Computed values

When FePdNi₃ [Cmcm, No. 63] is calculated with PET-OMat-S (machine-learned potential), the E_form is 0.0 eV per atom.